Calculated properties

r2SCAN on HSE06 geometries run on 4H-silicon carbide, V_Si-O_C pair, 4H polytype, charge -1, spin 1/2, on the hexagonal site of C and the quasi-cubic site of Si, about C1 symmetry, nucleus: C with 3 Si at 1.78 to 1.79 Å, 3.37 Å from the atom with the most spin (remark: in a test radical the isotropic part was over 25% off the all-electron value) finished: isotropic ¹³C hyperfine coupling a = 25.7 MHz, axial ¹³C hyperfine coupling b (A∥ = a + 2b) = 8.11 MHz